crystal; symmetry; case; method; remark; result
NiSi2; Cmce; -; HSE06; -; calculated bandgap energy 0.00 eV
Ti6CSb2; P-62m; -; PBEsol; without LO-TO splitting; highest optical phonon frequency at Γ 494 cm-1
ZnSiN2; R-3m; -; WC; doubtful: it includes the strain energy of another functional's geometry; ΔEf -0.45 eV per atom
KLi2Sb; R3m; -; PBEsol; -; calculated bandgap energy 0.40 eV
YVOSe2; C2/m; -; r2SCAN; -; ΔEf -2.16 eV per atom
Zr2VN; Immm; -; r2SCAN; -; "near-Fermi-level density of states (DOS, window half-width ≈ 0.2 eV) 0.916 states/eV per atom; average electron speed at the Fermi level 2.292 10⁵ m/s; intraband plasma frequency ωp (isotropic average) 3.225 eV; direction-averaged resistivity scaling figure of merit (ρ0λ) 12.90 10⁻¹⁶ Ω m²"
YAgOTe; R-3m; -; PBEsol; -; ΔEf -1.74 eV per atom
CoNiGa2; P4/mmm; -; r2SCAN; -; V/N 11.9 Å3/atom
SrSF6; C2; in the BaSF6 lattice; PBEsol; without LO-TO splitting; highest optical phonon frequency at Γ 776 cm-1
tetragonal PdO; P42/mmc; -; r2SCAN; -; "C44 26.18 GPa; polycrystalline Poisson's ratio ν (Hill average) 0.406; longitudinal sound velocity vl (polycrystalline) 5.316 km s⁻¹; polycrystalline shear wave velocity 2.117 km s⁻¹; Debye temperature ΘD from the average sound velocity 307.4 K"
KAg2Cu3P2; R-3m; -; HSE06; -; near-Fermi-level density of states (DOS, window half-width ≈ 0.2 eV) 0.024 states/eV per atom
Ta4Mo; R-3m; -; HSE03; without LO-TO splitting; highest optical phonon frequency at Γ 217 cm-1
PtGaGe; F-43m; -; PBEsol; -; Debye temperature ΘD from the average sound velocity 199.6 K
SnGe3Si2N8; R-3m; -; PBEsol; -; "polycrystalline shear wave velocity 5.406 km s⁻¹; Debye temperature ΘD from the average sound velocity 828.0 K"
WMo2C3; Amm2; -; r2SCAN+rVV10; doubtful: it includes the strain energy of another functional's geometry; ΔEf -0.22 eV per atom
BeLiVO4; I-4; (100)-plane biaxial strain: +2.25%; PBEsol; -; "frequency of the lowest Γ-point optical mode (negative values denote imaginary frequencies) 211.1 cm-1; orientationally averaged electronic relative permittivity εr,∞ 3.495; orientationally averaged refractive index in the long-wavelength limit 1.870"
LuNbSe4; P2/c; -; PBEsol; -; ΔEf -1.03 eV per atom
ordered Sr0.5Ca0.5N6; F222; -; SevenNet-l3i5 (machine-learned potential); -; V/N 14.6 Å3/atom
YCrF6; R-3; (0001)-plane biaxial strain: -3%; r2SCAN; -; "max. atomic spin moment ms 2.550 Bohr magnetons; elastic strain energy -2.920 meV atom⁻¹; ⟨σ∥⟩ (tension positive) 0.259 GPa"
MgCd2S3; Immm; +4.5% shear strain between [010] and [001]; HSE06; -; calculated bandgap energy 1.63 eV
ordered Cd0.25Zn0.75Te; Pm; in the MgZn3Te4 lattice; HSE06; -; calculated Eg (direct) 1.984 eV
ZrIn2Ga; I4/mmm; external pressure of 1 GPa; r2SCAN; -; volumetric strain -1.048 %
CoPt5; P4/mmm; -; MACE-MPA-0 (machine-learned potential); -; "C44 78.08 GPa; polycrystalline Poisson's ratio ν (Hill average) 0.371; longitudinal sound velocity vl (polycrystalline) 4.297 km s⁻¹; polycrystalline shear wave velocity 1.946 km s⁻¹; Debye temperature ΘD from the average sound velocity 264.7 K"
CsLuSe2; P63/mmc; -; PBEsol; -; total (electronic + ionic) dielectric constant 12.9